First-principles data

| Formula | Space group | System | Functional | Remark | Result |
|---|---|---|---|---|---|
| O7Ru2Y2 pyrochlore(100) surface | - | top layer a half layer of Y2Ru2, then O | r²SCAN | - | on-site magnetic moment μ of the outermost Ru atoms 0.28 μB |
| AlSb0.636P0.364 | F-43m | random alloy | r²SCAN+rVV10 | - | avg. NN spacing (Al–Sb) 2.64 Å; avg. NN spacing (Al–P) 2.42 Å |
| ScRu3C | Pm-3m | (110) surface, ending in half a plane of Ru over ScRuC | r²SCAN | - | half the trace of the surface stress tensor (tensile positive) 1.8 N/m |
| Na2Ga2GeO6 | C2/m | Na vacancy, in the growth that favours it most | r²SCAN with HSE06 band edges | further charges may be stable | formation energy at the VBM for charge state +1 2.28 eV; formation energy at the VBM for charge state 0 1.85 eV; formation energy at the VBM for charge state -1 3.12 eV |
| RhGa3 | P42/mnm | (100) surface, ending in 2 Ga over 2 Ga and Rh and, on the other side, ending in 2 Ga over Rh | r²SCAN | - | mean surface energy γ 1.17 J m-2; isotropic part of the mean tensile surface stress 0.7 N/m |
| BaMgO8Si2Sr2(0001) surface | P-3m1, trigonal | top layer a half layer of BaO2, then Si | r²SCAN | - | Δz of surface O (positive away from the slab center) -0.08 Å; Δz of surface Ba (positive away from the slab center) -0.10 Å |
| AlGaO3 | R32, rhombohedral | V_Al | HSE | - | (-3/-2) defect level above the top of the valence band 2.02 eV; (-3/-2) defect level below the bottom of the conduction band 4.01 eV |
| HfO4Si | I4_1/amd, tetragonal | F_O–N_O pair | r²SCAN | - | E(d = 3.36 Å) − E(nearest pair) for q = 0 (lowest found) 0.41 eV; E(d = 4.03 Å) − E(nearest pair) for q = 0 (lowest found) 0.25 eV; E(d = 4.14 Å) − E(nearest pair) for q = 0 (lowest found) 0.43 eV; E(d = 4.19 Å) − E(nearest pair) for q = 0 (lowest found) 0.21 eV; E(d = 4.53 Å) − E(nearest pair) for q = 0 (lowest found) 0.43 eV; E(d = 4.9 Å) − E(nearest pair) for q = 0 (lowest found) 0.38 eV |
| Sr2(CN2)Cl2 | C2/m | N on Cl's site | r²SCAN with HSE06 band edges | further charges may be stable | FWHM at room temperature of the luminescence from electron capture by a centre of charge 0 0.63 eV |
| α-PbO2-type O2Ti | - | C_O | r²SCAN with HSE06 band edges | further charges may be stable | PL band width W(300 K) for hole capture by the -2 state 0.57 eV |
| DyPS4 | I4_1/acd, tetragonal | V_Dy, Wyck. 8a, frac. coords. 0 0.25 0.38, most defect-favoring growth limit | r²SCAN with HSE06 band edges | further charges may be stable | midgap formation energy 1.45 eV |
| β-Si3N4 | P63/m | interstitial P | HSE | further charges may be stable | PL band width W(300 K) for hole capture by the -1 state 0.64 eV |
| PrRbTe4(101) surface | P4/nbm, tetragonal | top layer Te, then Te | r²SCAN+rVV10 | 4f levels left out | half the trace of the surface stress tensor (tensile positive) 0.6 N/m |
| GaO6RhSr3(11-20) surface | R-3c, rhombohedral | top layer 2 Sr, then 2 O | r²SCAN | - | occupied surface-state level above the bulk VBM 0.15 eV; depth of empty surface states below the conduction band minimum 0.90 eV; half the trace of the surface stress tensor (tensile positive) 1.6 N/m |
| Ca4Bi2O | I4/mmm | V on Ca's site, site 4c at 0 0.5 0, in the growth that favours it most | r²SCAN+rVV10 with HSE06 band edges | - | midgap formation energy 0.34 eV |
| polar orthorhombic HfO2 | Pca2_1, orthorhombic | H_i | PBE0 | - | (-1/+1) defect level above the top of the valence band 4.45 eV |
| Zr5Si0.75Ir2.25 | P6_3/mcm, hexagonal | statistically disordered mixed crystal | r²SCAN | - | heat of formation -0.8 eV/atom |
| BFeY | P4/nmm, tetragonal | - | r²SCAN+rVV10 | - | average volume per atom 16 Å^3/atom |
| BiS2(31-2) surface | C2/m, monoclinic | top layer S, then S and S | r²SCAN+rVV10 | - | Δz of surface S (positive away from the slab center) 0.07 Å |
| O8Sr3Ta2 | C2/c, monoclinic | - | r²SCAN | - | average volume per atom 15 Å^3/atom |
| 4H-SiC | P63mc | O on C's site next to interstitial N | HSE | O_C–N_i(+1) can rearrange into a lower defect; O_C–N_i can rearrange into a lower defect; N_i can rearrange into a lower defect | binding energy E_b for Fermi level at the valence band maximum (isolated defects minus complex) -0.18 eV; binding energy E_b for Fermi level in the middle of the gap (isolated defects minus complex) 2.47 eV |
| Bi2S4Sn | R-3m, rhombohedral | - | HSE | - | theoretical 1L band gap 1.18 eV |
| Ba2MnScS5 | Cmc21 | (010) surface, ending in S over S and Mn | r²SCAN+rVV10 | - | E_vac − E_F 5.2 eV |
| B2CS | I-42d | (110) surface, ending in B over CS, from the bulk band edges | HSE | - | electron affinity 3.5 eV |
| Al2Ba(111) surface | Fd-3m, cubic | top layer a half layer of Al, then Ba | r²SCAN | - | half the trace of the surface stress tensor (tensile positive) -0.4 N/m |
| Sb8Te3 | R-3m | (01-12) surface, ending in Sb over Te and Sb | r²SCAN+rVV10 | - | E_vac − E_F 4.4 eV |
| InSiTe3 | C2/m, monoclinic | As_Te, Wyckoff 8j, x = 0.24, y = 0.17, z = 0.74 | r²SCAN+rVV10 with HSE06 band edges | - | (-1/+1) defect level above the top of the valence band 0.19 eV; (-1/+1) defect level below the bottom of the conduction band 0.90 eV |
| CuO4W(110) surface | P-1, triclinic | top layer O, then WO, from the bulk band edges | HSE | - | ionization energy 8.9 eV |
| alpha-quartz O2Si | - | Al_Si–Na_i pair | HSE | - | (0/+1) defect level above the top of the valence band 0.45 eV; (0/+1) defect level below the bottom of the conduction band 7.33 eV |
| α-CaF2 | - | O_F–V_F pair | PBE0 | the host may rearrange around O_F–v_F(+2) | (+1/+2) defect level above the top of the valence band 2.03 eV |
| beta-Ga2O3 | C2/m | Hf on Ga's site next to Ti on Ga's site | HSE | - | total magnetization for charge state q = +2 0 μB; total magnetization for charge state q = +1 1 μB |
| α-BeCl2 | Ibam | O on Cl's site | r²SCAN+rVV10 with HSE06 band edges | - | unpaired electron count at charge +1 0.00; unpaired electron count at charge 0 1; unpaired electron count at charge -1 0.00 |